Calculated properties

Crystal, Space group, Case, Functional, Remark, Conduction-band effective mass [mₑ], experiment
InLi2BS4, "Aem2, orthorhombic", -, PBEsol, -, 0.40, -
C6H18N8O6Se2, "P-1, triclinic", -, rVV10, -, 2.16, -
Al3Sr3Si2SbO14, "P321, trigonal", -, PBEsol, -, 0.48, -
silicon diselenide, "I-42d, tetragonal", at 6 GPa, TASK, -, 0.37, -
SnZrSe2S2, "P-4, tetragonal", at 4.5 GPa, rSCAN, -, 0.54, -
gallium oxide, "Pbcn, orthorhombic", -, r2SCAN, -, 0.23, "Ga2O3 (β, C2/m): electron mass = 0.28 m_e (single crystal, approximate)"
Ne, Im-3m, +3% biaxial strain in the (001) plane, r2SCAN+D3(BJ), -, 0.76, "unstrained Ne (solid, Fm-3m): electron mass = 0.5 m_e (from Wannier series of Xe impurity, impurity exciton spectra)"
C8H4Cl2N2, "C2/c, monoclinic", at 1 GPa, HSE06+D3(BJ), -, 2.91, -
Sc2GeO5, C2/c, +2% uniaxial strain along [010], PBEsol, -, 0.76, -
CrGaB2O6, R-3, -, AK13, doubtful, 4.63, -
Sn2GeS6, "P-3m1, trigonal", -, rev-vdW-DF2, -, 0.49, -
ordered Zn0.25Cd0.75Te0.25Se0.75, "R3m, rhombohedral", -, HSE06, -, 0.11, -